DFT results

InAlB2N4 (Pm), neutral Al-on-In antisite, 32-atom cell | DFT (r2SCAN) | calculated largest E$_{g}$ near the Fermi energy: 3.061 eV | calculated electronic gap between occupied and empty levels: 3.061 eV
monoclinic NbTi$_{2}$Mo$_{2}$S$_{10}$ (Cm, no. 8), two-dimensional (2D) nanosheet, 2L | r2SCAN+D3(BJ) | workfunction: 6.21 eV
Nb6WMo5 (Immm), (001) surface, 13.6 Å film | DFT-LDA | density of states N(E) averaged over approximately E$_{F}$ ± 0.2 eV: 0.871 states/eV per atom
tetragonal TaMoN (P4/nmm, no. 129), Cd at the Ta position, 1 of 8 replaced | r2SCAN+SOC | density of states N(E) averaged over approximately E$_{F}$ ± 0.4 eV: 0.260 states/eV per atom
PtIn2 (Fm-3m), V substituting for Pt, 1 in 8 | DFT-LDA (remark: doubtful: it includes the strain energy of another functional's geometry) | ΔE$_{sub}$: 3.36 eV
Na2Cu2ZrS4 (C2/m), (001) surface, 13.0 Å film | hybrid DFT (HSE06) | electron affinity: 2.27 eV
rhombohedral Cu$_{4}$GaP$_{10}$ (R3m, no. 160), Ag at the Cu position (6-fold site), 1 of 8 replaced | DFT (PBEsol) | ΔE$_{sub}$: 0.14 eV
HfTiTe4 (Imma), In substituting for Hf, 1 in 4 | DFT (r2SCAN) | ΔE$_{sub}$: 2.34 eV
monoclinic TaNb$_{2}$MoGe$_{8}$ (Pm, no. 6), Ga at the Ge position (site 1 of 8), 1 of 16 replaced | hybrid DFT (HSE06) | ΔE$_{sub}$: 0.67 eV
monoclinic CoNiCu$_{4}$ (Cm, no. 8) | DFT (PBEsol) | polycrystalline P-wave velocity: 5.438 km s⁻¹ | isotropic aggregate V$_{S}$: 2.697 km s⁻¹ | θ$_{D}$^el: 405.1 K
orthorhombic Bi$_{2}$WO$_{6}$ (Aea2, no. 41), Mo at the W position, 1 of 4 replaced | mBEEF (remark: doubtful: it includes the strain energy of another functional's geometry) | ΔE$_{sub}$: 0.51 eV
Ca2RhN2 (I4/mmm), neutral Ca vacancy, 25-atom cell | HISS (remark: doubtful: the cells may be in different spin or electronic states, so their differences needn't come from the stated change) | density of states N(E) averaged over approximately E$_{F}$ ± 0.4 eV: 0.433 states/eV per atom
monoclinic Ba$_{4}$Sr$_{3}$Ca$_{2}$ (C2/m, no. 12) | r2SCAN+SOC | density of states N(E) averaged over approximately E$_{F}$ ± 0.2 eV: 1.413 states/eV per atom
trigonal ScAg$_{3}$Zn$_{8}$ (P3m1, no. 156) | vdW-DF2 | V/N: 16.7 A^3/atom
rhombohedral CoCu$_{6}$ (R-3m, no. 166) | PBEsol+DMFT | maximum long-time d-shell magnetic moment in the paramagnetic phase: 0.896 Bohr magnetons | largest instantaneous d-electron local moment: 1.611 Bohr magnetons
orthorhombic TiNb$_{2}$Ge (Cmcm, no. 63) | LDA (VWN) | density of states N(E) averaged over approximately E$_{F}$ ± 0.4 eV: 0.846 states/eV per atom
monoclinic Ni$_{2}$CuAuTe$_{8}$ (C2/m, no. 12) | MACE-MPA-0 (machine-learned potential) | V/N: 25.1 A^3/atom
trigonal Ca$_{2}$TeCl$_{2}$ (P-3m1, no. 164), Sb at the Te position, 1 of 6 replaced | DFT-LDA (remark: doubtful: it includes the strain energy of another functional's geometry) | ΔE$_{sub}$: 2.91 eV
Na2ReI6 (P-31m) | hybrid DFT (HSE06) (remark: not the ground state) | net spin moment: 0.33 Bohr magnetons per atom
trigonal Hf$_{3}$TaSe$_{8}$ (P-3m1, no. 164), neutral Hf vacancy (site 2 of 2), supercell of 36 atoms | rVV10 | density of states N(E) averaged over approximately E$_{F}$ ± 0.4 eV: 0.467 states/eV per atom
monoclinic ScNbO$_{4}$ (110) (C2/m, no. 12), 11.1 Å thick layer | MACE-MPA-0 (machine-learned potential) | surface energy γ: 0.66 J m⁻²
tetragonal SrCo$_{2}$Sb$_{2}$ (101) (I4/mmm, no. 139), 12.0 Å thick layer | DFT (PBEsol) | net spin moment: 0.16 Bohr magnetons per atom
Bi4Si3O12 (I-43d), Rh substituting for Si, 1 in 6 | DFT (PBEsol) | cell spin magnetic moment: 0.999 Bohr magnetons | largest atomic spin magnetic moment: 0.532 Bohr magnetons
trigonal ordered Hg$_{0.5}$Zn$_{0.5}$Se$_{0.5}$Te$_{0.5}$ (11-20) (P3m1, no. 156), 4.3 Å thick layer | r2SCAN+D4+SOC (remark: doubtful: it includes the strain energy of another functional's geometry) | surface energy γ: 0.22 J m⁻²